{"formula": "short-circuited TiN(111)/Al0.67Sc0.33N(0001)/TiN(111) capacitor with a wurtzite film and Ti-terminated electrodes", "case": "8 cation planes thick, ordered alloy with zigzag chains of the rarer cation, rock-salt TiN strained to fit the film, abrupt single-domain model, with 1/3 H added for each outermost cation at its top interface, polarized away from the top interface, at the interface that the polarization points toward", "xc": "r2SCAN+rVV10", "remark": "not checked against measurements; the electrode is strained by up to 5.6%", "number of contacts per unit area between film Sc and electrode Ti atoms [per nm²]": 25.3, "smallest interatomic separation between film-side Sc and electrode-side Ti [angstrom]": 2.78, "average Sc–Ti contact length (Sc in the film, Ti in the electrode) [angstrom]": 3.68, "number of contacts per unit area between film Al and electrode Ti atoms [per nm²]": 21.7, "smallest interatomic separation between film-side Al and electrode-side Ti [angstrom]": 3.00, "average Al–Ti contact length (Al in the film, Ti in the electrode) [angstrom]": 3.02}